Calculated properties

Q: What does r2SCAN give for silver(II) disulfate (P-1, triclinic) (at 300 K)?
A: The Λ<sub>median</sub> of heat-carrying phonons is 7.3 nm, the median group velocity v<sub>g</sub> of the heat carriers is 2.0 km/s and the median τ<sub>ph</sub> (heat carriers) is 3.3 ps.

Q: What does r2SCAN+U give for KNiAl2(PO4)3·2H2O (C2/c) (at 300 K)?
A: The Λ<sub>median</sub> of heat-carrying phonons is 5.7 nm, the median group velocity v<sub>g</sub> of the heat carriers is 2.5 km/s and the median τ<sub>ph</sub> (heat carriers) is 2.4 ps.

Q: What does r2SCAN give for Na2Mg2FeH8 (Pbam) (at 300 K)?
A: The Λ<sub>median</sub> of heat-carrying phonons is 26 nm and the median τ<sub>ph</sub> (heat carriers) is 7.3 ps.

Task: estimate the r2SCAN result for AgSn<sub>4</sub>(PO<sub>4</sub>)<sub>6</sub> (P-1, triclinic) (at 300 K).
Answer: Λ<sub>median</sub> of heat-carrying phonons 16 nm and median τ<sub>ph</sub> (heat carriers) 5.4 ps

Q: What does r2SCAN give for Na<sub>2</sub>SrMg(PO<sub>4</sub>)<sub>2</sub> (C2/c, monoclinic) (at 300 K)?
A: The Λ<sub>median</sub> of heat-carrying phonons is 4.4 nm and the median τ<sub>ph</sub> (heat carriers) is 1.8 ps.

Task: estimate the r2SCAN+U result for quadruple perovskite DyCu₃Fe₄O₁₂ (Im3̄) (at T = 300 K).
Answer: Λ<sub>median</sub> of heat-carrying phonons 4.6 nm, median group velocity v<sub>g</sub> of the heat carriers 3.0 km/s and median τ<sub>ph</sub> (heat carriers) 1.5 ps

Task: estimate the r2SCAN result for LiLa(CN<sub>2</sub>)<sub>2</sub> (P2<sub>1</sub>/m, monoclinic) (at 300 K).
Answer: Λ<sub>median</sub> of heat-carrying phonons 26 nm, median group velocity v<sub>g</sub> of the heat carriers 2.6 km/s and median τ<sub>ph</sub> (heat carriers) 9.3 ps

Q: What does r2SCAN give for LaCu<sub>7</sub>O<sub>12</sub> (Im-3, cubic) (at 600 K)?
A: The Λ<sub>median</sub> of heat-carrying phonons is 47 nm, the median group velocity v<sub>g</sub> of the heat carriers is 3.6 km/s and the median τ<sub>ph</sub> (heat carriers) is 9.2 ps.

Task: estimate the r2SCAN result for Rb<sub>2</sub>BiMoO<sub>4</sub>(PO<sub>4</sub>) (Ibca, orthorhombic) (at 300 K).
Answer: Λ<sub>median</sub> of heat-carrying phonons 2.1 nm and median τ<sub>ph</sub> (heat carriers) 1.7 ps

Task: estimate the r2SCAN result for KZr2(PO4)3 (R-3c) (at 300 K).
Answer: Λ<sub>median</sub> of heat-carrying phonons 1.9 nm and median τ<sub>ph</sub> (heat carriers) 0.90 ps